Fe2KF5 [C2/c]
functional: PBE+U
formation energy per atom: -2.7 eV/atom

SnO [Pmn21]
functional: r2SCAN
remark: doubtful: it includes the strain energy of another functional's geometry
formation energy per atom: -1.3 eV/atom
observed: SnO (P4/nmm): formation enthalpy = -286.2 kJ/mol (298 K)

β-NaFeO2-type MgSiN2
functional: LDA
formation energy per atom: -1.5 eV/atom

AlBaBO3F2 [P-62c]
functional: SevenNet-0 (machine-learned potential)
formation energy per atom: -3.2 eV/atom

TaZrSiGe [Pmm2]
functional: LDA
remark: doubtful: it includes the strain energy of another functional's geometry
formation energy per atom: -0.4 eV/atom

Heusler AlRu2Nb
functional: LAK
formation energy per atom: -0.8 eV/atom

ordered Mg0.75Zn0.25Se [Cmmm]
functional: SevenNet-0 (machine-learned potential)
formation energy per atom: -1.0 eV/atom

PtHfSe4 [P2/m]
functional: MACE-MPA-0+D3(BJ) (machine-learned potential)
formation energy per atom: -0.8 eV/atom

Zr6BiSb [P-6m2]
functional: SevenNet-l3i5 (machine-learned potential)
formation energy per atom: -0.3 eV/atom

InAs [Cmcm]
functional: SCAN
remark: doubtful: it includes the strain energy of another functional's geometry
formation energy per atom: -0.1 eV/atom
observed: InAs (F-43m): formation enthalpy = -58.6 kJ/mol (298 K)

SnReTe4 [P3m1]
functional: rev-vdW-DF2
formation energy per atom: 0.2 eV/atom

6H-SiC, initial space group P63mc
functional: PET-OMat-S (machine-learned potential)
formation energy per atom: -0.3 eV/atom
observed: formation enthalpy = -65.2 kJ/mol (6H, 298 K)

ordered Si0.5Ge0.5 [Cm]
functional: PBEsol
formation energy per atom: 0.0 eV/atom

HfAl2CaO6 [Pmma], Pmma ordering, 33% unlike pairs
functional: PBEsol
formation energy per atom: -3.2 eV/atom

ordered Mo0.75W0.25S2 [P-6m2]
functional: PET-MAD-S 1.6 (machine-learned potential)
remark: doubtful: it includes the strain energy of another functional's geometry
formation energy per atom: -1.0 eV/atom

Al2PAs [Pmn21]
functional: PBE+D3(BJ)
formation energy per atom: -0.5 eV/atom